Computed values

- H-decorated O vacancy near the interface of amorphous ZrO2 on amorphous Al2O3, within non-crystalline Al2O3, 0.1 Å from interface no. 1: HSE06 hybrid DFT (remark: one site in one model; a metastable level; the glass itself may hold the carrier; the passivant doesn't stay bonded at the defect; a nearby site is lower; a lower state of another sort isn't counted; includes a wider rearrangement of the stack; this method missed its lab check) (+3/+2) charge transition level above the a-ZrO2 VBM 4.74 eV
- near-interfacial V_O in an amorphous ZrO2/SiO2 bilayer, both layers amorphous, distance to interface 2 = 5.7 Å, in a-ZrO2, Zr coordination number 3: HSE06 hybrid DFT (remark: one site in one model; the glass itself may hold the carrier; this method missed its lab check) (0/-1) charge transition level above the a-ZrO2 VBM 4.66 eV, trap level (0/-1) below EC of a-ZrO2 0.40 eV, (0/-1) charge transition level above the a-SiO2 VBM 5.22 eV, trap level (0/-1) below EC of a-SiO2 2.25 eV, (-1/-2) charge transition level above the a-ZrO2 VBM 4.78 eV, trap level (-1/-2) below EC of a-ZrO2 0.29 eV